First-principles data

| crystal | space group | method | remark | result |
|---|---|---|---|---|
| tetragonal AgIn$_{3}$Au$_{2}$ | P$\bar{4}$m2 | r²SCAN | - | intrinsic resistivity at 300 K 11 uOhm cm |
| Ba2GeSiN4 | I-4 | GGA-PBEsol | - | elastic stiffness c13 99.47 GPa; elastic stiffness c33 129.9 GPa; elastic stiffness c44 60.83 GPa; Poisson's ratio (Voigt–Reuss–Hill average) 0.322; longitudinal acoustic velocity (polycrystalline average) 5.645 km s⁻¹; polycrystalline transverse sound velocity 2.895 km s⁻¹ |
| tetragonal SrTe$_{3}$ | P4/mbm | PET-OMat-S (machine-learned potential) | doubtful: the cell's symmetry or starting geometry may have kept it from a lower structure | formation energy per atom -0.8 eV atom⁻¹ |
| rhombohedral Sn$_{2}$Pb$_{3}$S$_{2}$Se$_{3}$ | R3m | rMS-RPBEl | - | volume per atom 28 A^3/atom |
| monoclinic Al$_{2}$Na$_{2}$SSe$_{3}$ | C2 | DFT-LDA | - | volume per atom 24 A^3/atom |
| tetragonal Mg$_{2}$Na$_{2}$AsSb | P4mm | WC | - | average electron effective mass 0.14 mₑ |
| orthorhombic Pd$_{2}$Co$_{2}$Sr$_{3}$BaN$_{2}$ | Fmmm | r²SCAN | - | mass density 6.045 g/cc; mean nearest-neighbour distance 2.435 Å; unit cell dimension a 6.975 Å; unit-cell edge length b 10.80 Å; lattice constant c 11.07 Å; mean nearest-neighbour (NN) distance of strontium for a coordination number of 2 2.703 Å |
| monoclinic AuAgBr$_{4}$ | C2/c | HSE06+D3(BJ) | - | hole conductivity effective mass (directional harmonic mean) 0.877 mₑ |